Simulation summary

rev-vdW-DF2 predicts that the reaction Rh(CH2CHCHCH2)(Cp)* → Rh(Cp)* + CH2CHCHCH2* on Rh(100) (remark: this method puts whole depositions too far uphill; an adsorbate's ring lies on the surface, and has nearly left its metal) has a reaction energy with each species adsorbed separately of -0.45 eV.